DFT results

| Crystal | Case | Functional | Result |
|---|---|---|---|
| Si_Al–C_N complex at the 180° domain wall lying in the (10-10) plane of wurtzite AlN | zigzag inversion domain boundary IDB*, charge state 0, defect at fractional coordinates (0.333, 0.667, 0) and (0.333, 0.667, -0.5) of the non-polar parent cell, one defect per 93 Å² of wall | r²SCAN+rVV10 | d_min(C) in the preferred domain 1.79 angstrom; Bader partial charge of the carbon atom in its preferred domain -3.05 e |
| C_N substitutional defect at the 180° DW on (10-10) in wz-AlN | IDB* (zigzag), biaxial (0001) strain of -2%, defect charge state -1, areal density on the wall 1/(92 Å²) | r²SCAN+rVV10 | shortest bond length of C at its most favourable position at the domain wall 1.85 angstrom; QTAIM (Bader) net charge of C at its lowest-energy position at the domain wall -3.11 e; d_min(C) in the preferred domain 1.86 angstrom; Bader partial charge of the carbon atom in its preferred domain -3.10 e |